formula; method; remark; ΔH_diss(298 K) [kJ/mol]
gas-phase reaction [IrCl(PF3)2]2 → 2 IrCl(PF3)2; r2SCAN-D4//PBE0-D3(BJ); not checked against measurements; 205.8